Simulation summary

With HSE06 ΔSCF on r2SCAN+rVV10 geometries, we obtain for a surface Hf atom (bonded to 6 O, and to S of the adsorbate; 1.3 Å below the adsorbate-free surface's top heavy atom) beside reacted H2S (split into SH (on Hf) and H (on O)) on clean monoclinic HfO2(-111) surface (coverage 0.76 per nm²) (remark: its lab check passed, but had no case like this; its calibration, in a metal, may not carry over; other products may be lower; less sure for a transition metal in a compound) an E_B(Hf 4f7/2) (adsorbate-free surface E_vac = 0, calibrated to one experimental line) of 21.42 eV.